Calculated properties

1. RaAt2 in Fm-3m: r2SCAN shifted to the HSE06 gap+SOC static refractive index n(0) 2.09, high-frequency dielectric constant ε_∞ 4.35, refractive index n (λ = 589 nm) 2.21, Abbe number V_d 11, photon energy hν at the 1 per micron onset of direct absorption 2.89 eV, calculated optical absorption onset relative to E_g 0.05 eV